[HSE06] Ti2GaC [R3m], Si substituting for C, 1 in 7: energy of substitution = 3.40 eV
[PET-OMat-S (machine-learned potential)] triclinic MgHfZn11 [P-1, #2], lithium replacing zinc (site 5 of 7), 1 in 22: energy of substitution = -0.30 eV